Calculations on zirconium tin sulfide (ZrSn$_{2}$S$_{6}$) (space group #162) with rev-vdW-DF2 yield a bulk modulus B$_{0}$ of 32 GPa. With r2SCAN+D4, we obtain for C$_{14}$H$_{8}$S$_{6}$ (space group #14) (P = 2 GPa) a reciprocal of the direction-averaged inverse hole effective mass of 1.847 m_e. Calculations on In$_{2}$BiSbO$_{8}$ (space group #71) with DFT-HSE06 yield a calculated minimum direct band gap of 1.254 eV. Calculations on ZrPdPtTl (space group F-43m) with RPA@r2SCAN yield a formation energy from the elements of -0.62 eV atom⁻¹. Calculations on Ga$_{6}$IrTeSe (space group #190) with DFT-PBEsol (remark: doubtful) yield a near-Fermi-level density of states (DOS, window half-width ≈ 0.4 eV) of 0.315 states/eV per atom. With DFT-PBEsol, we obtain for BaTiP2 (space group R-3m) a calculated bandgap of 0.00 eV. Calculations on AgCO3 (space group R-3c) with DFT-r2SCAN yield a formation energy from the elements of -0.93 eV atom⁻¹. With PBEsol+DMFT, we obtain for Heusler FeCo$_{2}$Ga a largest lasting magnetic moment of any d shell in the paramagnetic regime of 2.595 μ_B and a largest instantaneous d-electron local moment of 2.797 μ_B.